Simulation summary

Compound; Symmetry; Case; Theory; Remark; ⁵⁵Mn isotropic hyperfine coupling constant [MHz]; ⁵⁵Mn dipolar HFC constant (A∥ − A_iso)/2 [MHz]
wurtzite GaN; P63mc; F on N's site next to Mn on Ga's site, charge +1, spin 5/2, about Cs symmetry, nucleus: Mn with 3 N at 2.02 to 2.03 Å and 1 F at 2.29 Å, part of the defect and with the most spin; r2SCAN on HSE06 geometries; "transition-metal guests' couplings missed their lab check; the orbital term is left out, and may be large"; -20.8; -4.70
HfZrO4 (HZO); Pc; Mn atom occupying a Hf lattice site, polar orthorhombic phase, Hf and Zr in alternate (001) planes, charge +1, spin 2, about C1 symmetry, nucleus: Mn with 6 O at 1.87 to 1.99 Å, part of the defect and with the most spin; PBEsol on HSE06 geometries; "transition-metal guests' couplings missed their lab check; a state with opposed spins is lower; the ground state is unsure; the orbital term is left out, and may be large"; -91.5; -5.60
3C-silicon carbide; F-43m; Mn atom occupying a Si lattice site, 3C polytype, charge 0, spin 3/2, about Cs symmetry, nucleus: Mn with 4 C at 1.97 to 1.99 Å, part of the defect and with the most spin; PBEsol on HSE06 geometries; "transition-metal guests' couplings missed their lab check; the orbital term is left out, and may be large"; -60.9; 16.2